When the etch step (*O)SiF3 + HCl(g) → *OH + SiClF3(g) (HCl breaking the last Si-O back bond; once the site has reacted with 2 HF) on amorphous SiO2 with 1.4 free OH per nm² (at the Si that starts bonded to F at 1.56, F at 1.57, F at 1.58 and O at 1.59 Å, whose 1.59 Å bond breaks, 1.45 nm² cell) is calculated with transition-state theory on RPBE//r2SCAN+rVV10 (remark: r2SCAN+rVV10 missed its lab check on barriers; one patch of a glass that a learned potential made; one site of one small amorphous model; the surface is metastable, as it has a lower form), the log10 reaction rate (s⁻¹ per free site, from gas, 1 Torr, 25 °C) is -25.8, the log10 reaction rate (s⁻¹ per free site, from gas, 1 Torr, 250 °C) is -14.0 and the log10 reaction rate (s⁻¹ per free site, from gas, 1 Torr, 600 °C) is -7.5. When the etch step (*Si)SiBr3 + Br(g) → *Si• + SiBr4(g) (Br• breaking the last Si-Si back bond; once the site has reacted with 2 HBr) on Si(100)-(2×1):H with one H on each dimer atom (1.18 nm² cell) is calculated with transition-state theory on r2SCAN+rVV10 (remark: this method missed its lab check on barriers; a barrierless path may exist; semilocal DFT tends to lower or remove radicals' barriers; the path was followed in a higher electronic state; without the halogen atom's spin-orbit coupling), the log10 of the rate per empty site in s⁻¹ for gas-phase reactant at 1 Torr crossing the barrier at 25 °C is 0.1, the log10 of the rate per empty site in s⁻¹ for gas-phase reactant at 1 Torr crossing the barrier at 250 °C is 1.8 and the log10 of the rate per empty site in s⁻¹ for gas-phase reactant at 1 Torr crossing the barrier at 600 °C is 2.7. We ran transition-state theory on RPBE//r2SCAN+rVV10 on the etch step (*Ge)3Ge(OH) + H2O(g) → (*Ge)2Ge(OH)2 + *GeH (H2O breaking the Ge-Ge back bond) on hydrogen-terminated germanium (111) with one Ge-H bond per top-layer atom (1.25 nm² cell) (remark: r2SCAN+rVV10 missed its lab check on barriers) and found that its log10 reaction rate (s⁻¹ per free site, from gas, 1 Torr, 25 °C) is -34.5, its log10 reaction rate (s⁻¹ per free site, from gas, 1 Torr, 250 °C) is -18.8 and its log10 reaction rate (s⁻¹ per free site, from gas, 1 Torr, 600 °C) is -10.3. When the etch step (*Ge)(*Si)(*SiF)GeF + HF(g) → (*Ge)(*SiF)GeF2 + *SiH (HF breaking the Ge-Si back bond) on Si0.5Ge0.5(100)-(2×1), with one F on each dimer atom (at the Ge that starts bonded to F at 1.75, Si at 2.40, Si at 2.47 and Ge at 2.44 Å, whose 2.40 Å bond breaks, 1.22 nm² cell) is calculated with transition-state theory on r2SCAN+rVV10 (remark: this method missed its lab check on barriers; one random arrangement of the alloy), the log10 reaction rate (s⁻¹ per free site, from gas, 1 Torr, 25 °C) is -16.8, the log10 reaction rate (s⁻¹ per free site, from gas, 1 Torr, 250 °C) is -8.4, the log10 reaction rate (s⁻¹ per free site, from gas, 1 Torr, 600 °C) is -3.8, the common logarithm of the rate coefficient in s⁻¹ for crossing the barrier from the adsorbed state at 25 °C is -16.3, the common logarithm of the rate coefficient in s⁻¹ for crossing the barrier from the adsorbed state at 250 °C is -3.9 and the common logarithm of the rate coefficient in s⁻¹ for crossing the barrier from the adsorbed state at 600 °C is 2.7.